Within SevenNet-l3i5 (machine-learned potential), Ag5Pt4 (space group I4/mmm) is found to have a formation energy of 0.07 eV atom⁻¹. Within SCAN, ordered CsAuI1.75Br1.25 (space group Cmm2) (remark: doubtful: it includes the strain energy of another functional's geometry) is found to have a formation energy of -1.07 eV atom⁻¹. Within HSE06, Ag2LiPO4 (space group I-4) (remark: doubtful: it includes the strain energy of another functional's geometry) is found to have a formation energy of -1.66 eV atom⁻¹. TlHgKTe (space group F-43m) was studied in PBEsol, where its formation energy equals -0.44 eV atom⁻¹. Within r2SCAN, ordered Hf0.2Zr0.8N (space group I4/mmm) is found to have a formation energy of -1.99 eV atom⁻¹. ordered Ta0.5Nb0.5W0.5Mo1.5 (space group P21/m) was studied in r²SCAN+SOC (remark: doubtful: it includes the strain energy of another functional's geometry), where its formation energy equals -0.10 eV atom⁻¹. CrV2Ti (space group P4/mmm) was studied in PBEsol, where its formation energy equals 0.02 eV atom⁻¹. Within r²SCAN+rVV10, NaAsS2 (space group C2/c) (remark: doubtful: it includes the strain energy of another functional's geometry) is found to have a formation energy of -0.75 eV atom⁻¹. Within SevenNet-0 (machine-learned potential), TiGeO4 (space group P21/c) is found to have a formation energy of -2.32 eV atom⁻¹. Experiment gives AuSn (hexagonal, P63/mmc) a formation enthalpy of -30.5 kJ/mol (298 K). AuSn (space group Pnma) was studied in HSE06 (remark: doubtful: it includes the strain energy of another functional's geometry), where its formation energy equals -0.10 eV atom⁻¹. MoKCs2Br4Cl2 (space group I4/mmm) was studied in revTPSS (remark: doubtful: it includes the strain energy of another functional's geometry), where its formation energy equals -1.48 eV atom⁻¹. Within SevenNet-0+D3(BJ) (machine-learned potential), ZrTeSe4 (space group P2/m) is found to have a formation energy of -0.68 eV atom⁻¹. TaNb3W4 (space group Pmmm) was studied in optB86b-vdW (remark: doubtful: it includes the strain energy of another functional's geometry), where its formation energy equals -0.05 eV atom⁻¹. Within r2SCAN, Cu3MnO4 (space group Fmmm) is found to have a formation energy of -1.03 eV atom⁻¹. ordered Hf1.5Zr0.5Ni2GaBi (space group C2) was studied in PBEsol, where its formation energy equals -0.54 eV atom⁻¹. Within PET-OMAD-S+D3(BJ) (machine-learned potential), Be4Si3CN8 (space group C2) is found to have a formation energy of -1.18 eV atom⁻¹. VTiC (space group I-4m2) was studied in r²SCAN+rVV10, where its formation energy equals -0.61 eV atom⁻¹. Within r2SCAN, CoIrSrSi2 (space group I-4m2) is found to have a formation energy of -0.72 eV atom⁻¹. Within SevenNet-l3i5 (machine-learned potential), ordered LaGa0.5Al3.5 (space group P-4m2) is found to have a formation energy of -0.40 eV atom⁻¹. Within PET-OMat-S (machine-learned potential), In4AlGa5As8Bi2 (space group C2) is found to have a formation energy of -0.19 eV atom⁻¹. A sheet of Po2Bi2S (space group R-3m) (1 layer) was studied in PET-MAD-S 1.6+D3(BJ) (machine-learned potential), where its formation energy equals -0.20 eV atom⁻¹. Pd3AuP8 (space group R-3) was studied in rev-vdW-DF2, where its formation energy equals -0.31 eV atom⁻¹. Within PET-OMat-S (machine-learned potential), ThLa2CaN4 (space group I4/mmm) is found to have a formation energy of -1.42 eV atom⁻¹. Within SOGGA, BaPd2Ga (space group R-3m) (remark: doubtful: it includes the strain energy of another functional's geometry) is found to have a formation energy of -0.63 eV atom⁻¹. Within OFR2, LiKS (space group P63/mmc) (remark: doubtful: it includes the strain energy of another functional's geometry) is found to have a formation energy of -1.27 eV atom⁻¹. Ba6Au3Sb2As (space group Immm) was studied in PET-OMat-S (machine-learned potential), where its formation energy equals -0.94 eV atom⁻¹. MoZrO4 (space group I41/amd) was studied in TM (remark: doubtful: it includes the strain energy of another functional's geometry), where its formation energy equals -2.63 eV atom⁻¹. Nb2Ti3 (space group I4/mmm) was studied in TM (remark: doubtful: it includes the strain energy of another functional's geometry), where its formation energy equals 0.09 eV atom⁻¹. Na3GaH6 (space group Fm-3m) was studied in BLYP (remark: doubtful: it includes the strain energy of another functional's geometry), where its formation energy equals -0.10 eV atom⁻¹. Ta8Nb (space group I4/mmm) was studied in MACE-MPA-0 (machine-learned potential), where its formation energy equals 0.00 eV atom⁻¹. Within WC, Mg5SrTe6 (space group C2/m) (remark: doubtful: it includes the strain energy of another functional's geometry) is found to have a formation energy of -1.01 eV atom⁻¹. Cu2Ga4S6IBr (space group P1) was studied in r2SCAN, where its formation energy equals -0.75 eV atom⁻¹.